Calculated properties

| Crystal | Symmetry | System | Functional | Average distance between Hf and its 3 nearest neighbours [Å] |
|---|---|---|---|---|
| orthorhombic Hf1 N1 Ti1 | Cmmm, #65 | 1 + 1 superlattice | GGA-PBE | 2.222 |